Simulation summary

Task: estimate the r2SCAN+rVV10//rev-vdW-DF2 result for the reaction SiI2CH3* → SiICH3* + I* on Si-terminated TiSi(210) (axes b < c < a) (remark: the same calculation in rev-vdW-DF2 missed its lab check).
Answer: activation energy (E_a) relative to the adsorbed reactant state 0.07 eV

Task: estimate the ωB97M-V//ωB97X-D3(BJ) result for Br-atom loss on electron ionization of gaseous SnClBr2 (products: SnClBr⁺ + Br + 2 e⁻) (remark: not checked against measurements).
Answer: thermochemical threshold E_th(0 K) 11.02 eV

Task: estimate the ωB97M-V//ωB97X-D3(BJ) result for the gas-phase dissociative ionization e⁻ + AsCl2(NEtMe) → AsCl(NEtMe)⁺ + Cl + 2 e⁻ (remark: not checked against measurements).
Answer: thermochemical threshold E_th(0 K) 10.06 eV

Task: estimate the DFT (r2SCAN) result for an O atom (bonded to 1 In and 3 Ga; to 1 In and 2 Ga without the defect; 3.07 Å from the defect) at an O vacancy (charge +2; the missing O was bonded to 1 In and 2 Ga; nearest metals Ga at 1.8 Å, In at 2.3 Å, Ga at 2.7 Å, Ga at 2.8 Å and In at 3.2 Å) in amorphous ternary oxide containing indium and gallium in a mole ratio of 1 to 1 (remark: not checked against measurements; a learned potential made the glass; includes a lasting rearrangement of the glass; without the cell's charged background, about 0.2 eV higher per unit of positive charge; with the core hole its sign may differ).
Answer: initial-state O 1s core-level shift (CLS) from the mean O binding energy in the defect-free film 0.20 eV and initial-state O 1s core-level binding energy shift relative to the same atom in the defect-free structure 0.03 eV